Simulation summary

Compound & Space group & Case & Method & Remark & Energy of substitution [eV] \\
\hline
La2O3 & P6/mmm, No. 191 & N replacing O (N_O), site fraction 1/18 & r2SCAN & - & 5.4 \\
α-BiFeO3 & - & Ti replacing Fe (Ti_Fe), site fraction 1/6 & PBEsol & - & -4.8 \\
MnZnS2 & Cm & Al substituting for Zn, 1 in 8 & PBE & - & 0.2 \\
GaAlN2 & P3m1, No. 156 & In replacing Ga (In_Ga) (site 1 of 2), site fraction 1/8 & PBEsol & - & 1.8 \\
BeI2 & C2/c, No. 15 & Li replacing Be (Li_Be), site fraction 1/10 & PBE+D3(BJ) & - & -0.1 \\
Sr2ZrSnO6 & I4/m, No. 87 & Pb replacing Sr (Pb_Sr), site fraction 1/6 & PBE & doubtful: it includes the strain energy of another functional's geometry & 4.4 \\
1T-HfS2 & - & Cl replacing S (Cl_S), site fraction 1/18 & vdW-DF2 & doubtful: it includes the strain energy of another functional's geometry & 0.0 \\
Ca2NiH4 & Cmmm & Li substituting for Ca, 1 in 8 & r2SCAN & doubtful: it includes the strain energy of another functional's geometry & 0.8 \\
GaB2As3 & P3m1, No. 156 & Si replacing B (Si_B) (site 1 of 2), site fraction 1/8 & PBEsol & - & 0.6 \\
Mg2GeSiO6 & R3, No. 146 & Bi replacing Mg (Bi_Mg) (site 2 of 2), site fraction 1/8 & PBEsol & - & 8.3 \\
AlIn3NSb3 & R3m, No. 160 & Si replacing N (Si_N), at a (0001) biaxial strain of +1.2% (ordered structure's axes), site fraction 1/4 & PBEsol & - & -0.2 \\
InGaAl2SbAs3 & Pm, No. 6 & Te replacing Sb (Te_Sb), site fraction 1/4 & PBE & doubtful: it includes the strain energy of another functional's geometry & -0.1 \\
GeSi2 & P3m1, No. 156 & As replacing Si (As_Si) (next to 4 Si), site fraction 1/16 & r2SCAN & - & 0.5 \\
GaAlO3 & R32, No. 155 & Ce replacing Al (Ce_Al), site fraction 1/8 & MACE-MPA-0 (machine-learned potential) & - & 1.0 \\
TiSi & Cmmm, No. 65 & Hf replacing Ti (Hf_Ti), site fraction 1/16 & LDA & doubtful: it includes the strain energy of another functional's geometry & 0.3 \\
Li5Al4 & P-3m1 & Zn substituting for Al (next to 4 Al and 10 Li), 1 in 16 & PET-OMat-S (machine-learned potential) & - & -0.2 \\
Ru4GeSi3 & R3 & Co substituting for Ru (next to 1 Ge, 6 Ru and 6 Si), 1 in 16 & PBE & - & 0.4 \\
Al2NP & R3m & Si substituting for Al (4-fold site), 1 in 26 & PBEsol & doubtful: it includes the strain energy of another functional's geometry & 0.0 \\
orthorhombic Co2Si & - & Fe replacing Co (Fe_Co) (site 1 of 2), site fraction 1/16 & SevenNet-0 (machine-learned potential) & - & 0.2 \\
NbW3Te8 & Pm & V substituting for Nb, 1 in 4 & r²SCAN+rVV10 & doubtful: it includes the strain energy of another functional's geometry & 0.5 \\
In2Ga2SSe3 & P3m1, No. 156 & Ge replacing Ga (Ge_Ga) (next to 1 In and 3 Se), at a (0001) biaxial strain of +1% (ordered structure's axes), site fraction 1/8 & PBE & doubtful: it includes the strain energy of another functional's geometry & 1.4 \\
In3GaN4 & Cm & Ge substituting for Ga, under +1.2% of biaxial strain in the (001) plane ({10-11} on the underlying hexagonal axes), 1 in 4 & PET-MAD-S 1.6+D3(BJ) (machine-learned potential) & - & 0.6 \\
TaNbN & P4/nmm & O substituting for N, 1 in 8 & PBEsol & - & -1.1 \\
Zn2SSe & P3m1, No. 156 & Cl replacing Se (Cl_Se) (site 2 of 2), site fraction 1/8 & PBEsol & - & 1.2 \\
SiC & Cmc21 & P substituting for C (site 1 of 2), under +2% of biaxial strain in the (11-20) plane, 1 in 16 & PBEsol & - & 2.2 \\
Al2Cu & P-3m1, No. 164 & Ag replacing Cu (Ag_Cu), site fraction 1/9 & TPSS & doubtful: it includes the strain energy of another functional's geometry & 0.3 \\
Sn3Ge2SiN8 & Imm2, No. 44 & Ga replacing Ge (Ga_Ge), site fraction 1/4 & SevenNet-l3i5 (machine-learned potential) & - & -0.4 \\
RhCuAl2 & P4/mmm & Zn substituting for Al, 1 in 16 & PBEsol & - & 0.6 \\
HfZrO4 & Pmmn & Ta substituting for Zr, 1 in 8 & PBEsol & - & 3.4 \\
MgZn3O4 & P3m1, No. 156 & Al replacing Zn (Al_Zn) (site 1 of 3), site fraction 1/12 & PBE & - & -2.7 \\
Ga2InP3 & P3m1 & Si substituting for Ga (site 1 of 2), 1 in 8 & SevenNet-0 (machine-learned potential) & - & 0.6 \\
GeSi3C3Sn & P3m1, No. 156 & Sb replacing Ge (Sb_Ge), site fraction 1/4 & r2SCAN & doubtful: it includes the strain energy of another functional's geometry & 1.9 \\